Calculated properties

germanium(II) iodide (GeI2), freestanding sheet by r²SCAN -> electron affinity 3.5 eV
Li2TiO3 (C2/c), (010) surface, 12.8 Å film by PBEsol -> electron affinity 4.5 eV
tetragonal ordered Zr0.5Ti0.5O2 (I-4m2), (100) face, thickness t = 7.8 Å by PBE -> electron affinity 3.9 eV
rhombohedral ordered Sn0.5Ge0.25Si0.25 (R3m), (11-20) face, H-passivated thin film, t = 4.3 Å by HSEsol -> electron affinity 3.0 eV
Bi2Sb2Se3Te3 (Cm), sheet, 2 layers by HSE06@PBE (remark: doubtful) -> electron affinity 4.8 eV
TiAsCl (P3m1), sheet, 3 layers by r²SCAN+rVV10 (remark: doubtful) -> electron affinity 4.4 eV
Ge4H, freestanding sheet, outermost H replaced by F by PBEsol -> electron affinity 6.8 eV
rutile-type silicon(IV) oxide, (001) face, thickness t = 5.3 Å by LDA -> electron affinity 3.7 eV; vs experiment: SiO2 (amorphous): electron affinity 0.9 eV (298 K)
ZrHf2Se3S2Te, freestanding sheet by r²SCAN -> electron affinity 5.0 eV
zinc monoselenide (ZnSe), (110)-oriented slab, approx. thickness 12 Å, S instead of the outermost Se by PBEsol -> electron affinity 4.0 eV
SrCu2O3 (Cmmm), (100) surface, 7.8 Å film by WC -> electron affinity 4.1 eV
monoclinic indium(II) sulfide (InS) (C2/m), freestanding sheet, 3-layer stack by PBEsol+D3 -> electron affinity 4.0 eV